HSE06 hybrid DFT predicts that FrNpF6 (R-3) has a calculated least direct gap of 3.58 eV.
GW (G₀W₀@HSE06) gives Cu2CdSnTe3Se (Cm) a calculated least direct gap of 0.84 eV.
GW (G₀W₀@r2SCAN) predicts that Cu2HgSiTe2S2 (C2) has a calculated least direct gap of 0.96 eV, a calculated band gap with spin-orbit coupling of 0.92 eV and a calculated least direct gap with spin-orbit coupling of 0.92 eV.
GW (G₀W₀@r2SCAN) predicts that La2O2(O2) (C2/m) has a calculated least direct gap of 5.87 eV, a calculated band gap with spin-orbit coupling of 5.77 eV and a calculated least direct gap with spin-orbit coupling of 5.88 eV.
r2SCAN0 gives spinel FeV2O4 a calculated least direct gap of 3.34 eV.
r2SCAN+U predicts that Li2NiAlO4 (P2/m) has a calculated least direct gap of 1.36 eV.
GW (G₀W₀@HSE06) gives stannite Ag2CdSnSe4 a calculated least direct gap of 1.11 eV, a calculated band gap with spin-orbit coupling of 1.05 eV and a calculated least direct gap with spin-orbit coupling of 1.05 eV.
G₀W₀@r2SCAN predicts that La2Ti2O7 (P21) (on the r2SCAN structure) has a calculated least direct gap of 4.63 eV. As measured, it has a band gap of 3.8 eV (monoclinic perovskite).